With CCSD(T)//PBE0-D3(BJ), we obtain for the gas-phase reaction ZnH(iBu) → ZnH2 + Me2C=CH2 (remark: not checked against measurements) an enthalpy of reaction at 298 K of 100.8 kJ mol⁻¹.